Computed values

Q: What does MACE-MPA-0 (machine-learned potential) give for orthorhombic InSc₅N₆ in Cmmm, #65 (-3% biaxial strain in the (001) plane)?
A: The strain energy is 30.61 meV atom⁻¹ and the average in-plane stress (tensile positive) is -15.18 GPa.

Task: estimate the PET-MAD-S 1.6+D3(BJ) (machine-learned potential) result for a two-dimensional crystal of ZrHf₂S₃Se₃ (+2% uniaxial strain along a shortest lattice vector).
Answer: strain energy 3.412 meV atom⁻¹ and in-plane uniaxial stress (+ tensile, − compressive) 1.351 N/m

Q: What does PET-MAD-S 1.6 (machine-learned potential) give for Ag7In3 in P3m1 (+0.8% uniaxial strain along [0001])?
A: The strain energy is 0.181 meV atom⁻¹ and the stress along the uniaxial loading direction (positive for tension) is 0.386 GPa.

Task: estimate the EAM (force field) result for NiCo5Pd2 in P3m1 (-1.5% biaxial strain in the (0001) plane).
Answer: strain energy 5.592 meV atom⁻¹ and average in-plane stress (tensile positive) -5.075 GPa

Task: estimate the PBEsol result for trigonal SnCuAuAg in P3m1, #156 (-3% biaxial strain in the (0001) plane, other dimensions held) (remark: doubtful).
Answer: strain energy 24.43 meV atom⁻¹

Task: estimate the PET-OMat-S (machine-learned potential) result for beta-tin monotelluride (+0.75% biaxial strain in the (0001) plane).
Answer: strain energy 0.229 meV atom⁻¹ and average in-plane stress (tensile positive) 0.229 GPa

Task: estimate the EAM (force field) result for Al2Cu in I4/mmm (-1% uniaxial strain along [100]).
Answer: strain energy 0.881 meV atom⁻¹ and stress along the uniaxial loading direction (positive for tension) -2.131 GPa

Q: What does PBE give for Co3Te4 in Fd-3m (+3% biaxial strain in the (001) plane, other dimensions held) (remark: doubtful)?
A: The strain energy is 19.79 meV atom⁻¹.

Task: estimate the MACE-MPA-0 (machine-learned potential) result for orthorhombic In₂Sc₂YN₅ in Immm, #71 (+1% biaxial strain in the (100) plane).
Answer: strain energy 2.838 meV atom⁻¹ and average in-plane stress (tensile positive) 3.511 GPa

Task: estimate the MACE-MPA-0 (machine-learned potential) result for trigonal Al₄Ga₂PAs₅ in P3m1, #156 (+2.4% shear strain between [0001] and [1-100]).
Answer: strain energy 1.183 meV atom⁻¹ and tangential stress 0.684 GPa

Task: estimate the PBEsol result for rhombohedral aluminium carbide (+3% uniaxial strain along [0001]).
Answer: strain energy 10.76 meV atom⁻¹ and stress along the uniaxial loading direction (positive for tension) 9.757 GPa

Task: estimate the PBE result for monoclinic ordered GaP₀.₅As₀.₅ in Cm, #8 (+3% biaxial strain in the (001) plane).
Answer: strain energy 15.69 meV atom⁻¹ and average in-plane stress (tensile positive) 3.719 GPa

Task: estimate the MACE-MPA-0 (machine-learned potential) result for trigonal ordered Cd₀.₅Zn₀.₅O in P3m1, #156 (+1.5% biaxial strain in the (0001) plane, other dimensions held).
Answer: strain energy 4.384 meV atom⁻¹ and average in-plane stress (tensile positive) 3.106 GPa

Task: estimate the BLYP result for rhombohedral ordered Hg₀.₈Zn₀.₂Se in R3m, #160 (-1% biaxial strain in the (0001) plane).
Answer: strain energy 1.786 meV atom⁻¹ and average in-plane stress (tensile positive) -0.872 GPa

Task: estimate the MACE-MPA-0 (machine-learned potential) result for orthorhombic NiCoFe in Imm2, #44 (+3% biaxial strain in the (001) plane).
Answer: strain energy 19.35 meV atom⁻¹ and average in-plane stress (tensile positive) 8.877 GPa

Task: estimate the PET-OMAD-S (machine-learned potential) result for rhombohedral copper indium oxide in R3m, #160 (-1.5% uniaxial strain along [11-20]).
Answer: strain energy 0.193 meV atom⁻¹ and stress along the uniaxial loading direction (positive for tension) -0.241 GPa

Task: estimate the PBEsol result for rhombohedral Ti₂AlCuO₆ in R3, #146 (+1.2% biaxial strain in the (0001) plane).
Answer: strain energy 3.750 meV atom⁻¹ and average in-plane stress (tensile positive) 5.129 GPa

Q: What does GFN1-xTB (tight binding) give for trigonal ordered In₀.₂₅Ga₀.₇₅N in P3m1, #156 (-2.4% uniaxial strain along [0001])?
A: The strain energy is 4.112 meV atom⁻¹ and the stress along the uniaxial loading direction (positive for tension) is -3.933 GPa.

Task: estimate the PET-OMAD-S (machine-learned potential) result for orthorhombic platinum monosilicide in Pnma, #62 (-0.8% uniaxial strain along [001]).
Answer: strain energy 0.562 meV atom⁻¹ and stress along the uniaxial loading direction (positive for tension) -1.564 GPa

Q: What does PBEsol give for ZrAl3-type TlPd₃ in I4/mmm, #139 (+1.5% biaxial strain in the (110) plane)?
A: The strain energy is 4.556 meV atom⁻¹ and the average in-plane stress (tensile positive) is 3.022 GPa.

Q: What does PET-OMAD-S (machine-learned potential) give for tetragonal NbZrHf₂O₈ in P4̄m2, #115 (-0.5% biaxial strain in the (110) plane)?
A: The strain energy is 0.712 meV atom⁻¹ and the average in-plane stress (tensile positive) is -2.142 GPa.

Task: estimate the PBE+D3(BJ) result for trigonal In₈Te₃Se₃S₂ in P3m1, #156 (+4.5% shear strain between [1-100] and [0001]).
Answer: strain energy 1.611 meV atom⁻¹ and tangential stress 0.312 GPa

Task: estimate the PET-OMat-S (machine-learned potential) result for tetragonal ordered Ge₀.₅Si₀.₅O₂ in I4̄, #82 (+1.2% biaxial strain in the (110) plane).
Answer: strain energy 1.090 meV atom⁻¹ and average in-plane stress (tensile positive) 0.908 GPa

Task: estimate the PBEsol result for monoclinic ordered Sn₀.₂₅Ge₀.₁₂₅Si₀.₆₂₅ in Cm, #8 (+2% uniaxial strain along [100], other dimensions held).
Answer: strain energy 3.685 meV atom⁻¹ and stress along the uniaxial loading direction (positive for tension) 2.581 GPa